[DFT (r2SCAN)] Ag2TaSbO6 [Fm-3m]: electric field gradient Vzz at Ag = 0.00 ×10²¹ V/m², electric field gradient Vzz at Ta = 0.00 ×10²¹ V/m², electric field gradient Vzz at Sb = 0.00 ×10²¹ V/m², electric field gradient Vzz at O = 8.05 ×10²¹ V/m², O quadrupolar asymmetry parameter ηQ = 0.00, modulus of the oxygen nuclear quadrupole coupling e²Qq/h = 4.99 MHz
[hybrid DFT (HSE06)] In2TeS5 [P1]: computed smallest direct gap = 2.72 eV, computed E_gap with SO coupling = 2.52 eV, computed minimum vertical band gap in the presence of SOC = 2.67 eV
[DFT (r2SCAN)] VWCr3 [Cmcm]: nearest-neighbour Cr–Cr distance = 2.54 Å, shortest W–Cr bond length = 2.56 Å, shortest V–Cr bond length = 2.57 Å
[r2SCAN+rVV10] Tl2AlCr2Te6 [C2/m]: ħω_p = 2.09 eV, rms electron group velocity at EF = 3.90 ×10⁵ m/s, figure of merit ρ0λ = 47.1 ×10⁻¹⁶ Ω m², lowest free-carrier plasma energy = 1.95 eV, maximum plasma energy ħω_p = 2.25 eV, product of bulk resistivity and mean free path (ρ0λ) along the optimal axis = 39.2 ×10⁻¹⁶ Ω m²
[DFT (r2SCAN)] Ca4Cu2Ag5 [P2/m]: ρλ along the worst axis = 19.8 ×10⁻¹⁶ Ω m²
[r2SCAN+rVV10] CrV2S6 [P2/c]: total magnetic moment per atom = 0.00 μB per atom
[r2SCAN+U] CoGeIrO6 [P-31c]: computed VBM–CBM gap = 0.22 eV
[DFT (r2SCAN)] BaPd2Au10 [Fmmm]: formation energy per atom = -0.25 eV/atom